{"formula": "silver magnesium gallium sulfide (AgMg2GaS4)", "sg": "I-42m", "case": "positive charge carriers (holes)", "xc": "r2SCAN with spin–orbit coupling", "Seebeck coefficient at 900 K and a carrier concentration of 1e+18 cm⁻³ [uV/K]": 841, "Seebeck coefficient at 900 K and a carrier concentration of 1e+19 cm⁻³ [uV/K]": 642, "Seebeck coefficient at 900 K and a carrier concentration of 1e+20 cm⁻³ [uV/K]": 444, "Seebeck coefficient at 900 K and a carrier concentration of 1e+21 cm⁻³ [uV/K]": 248}